Simulation summary

r2SCAN run on Co2GaGe in Fm-3m finished: total magnetic moment per atom = 0.36 Bohr magnetons per atom
r2SCAN run on zinc-blende beryllium sulfide in F-43m finished: total magnetic moment per atom = 0.00 Bohr magnetons per atom
r2SCAN run on CuFe3 in Pm-3m finished: total magnetic moment per atom = 2.10 Bohr magnetons per atom
r2SCAN+rVV10 run on NaAlS2 in I-42d finished: total magnetic moment per atom = 0.00 Bohr magnetons per atom